With optB88-vdW, we obtain for CSe2 (P42/mnm) (starting from the P41212 structure) an energy relative to the P42/mnm structure of -6.72 meV/atom.